reaction C2H2* + O* → CHC* + OH* on the Ru(10-11) surface
functional: r2SCAN+rVV10//rev-vdW-DF2
remark: the same calculation in rev-vdW-DF2 missed its lab check
activation barrier from the separately adsorbed reactants: 1.36 eV

the reaction cyclo[C(CHCH3)CHCH(O)CHCHCH]* + O* → cyclo[C(CHCH2)CHCH(O)CHCHCH]* + OH* on Mo(111)
functional: optB88-vdW//rev-vdW-DF2
remark: the same calculation in rev-vdW-DF2 missed its lab check
activation barrier from the separately adsorbed reactants: 0.94 eV